DFT results

When Hf2ZrW3N6 in P-62m, hexagonal is calculated with MS-B86bl, the density of states within about 0.4 eV of the Fermi energy is 0.185 states/eV per atom.
When Rh4Co6NiRu in P-1, triclinic is calculated with GGA-PBEsol, the density of states within about 0.4 eV of the Fermi energy is 1.385 states/eV per atom, the electron spin polarization in an energy window around EF is -15.13 % and the maximum atom-resolved spin moment is 1.735 Bohr magnetons.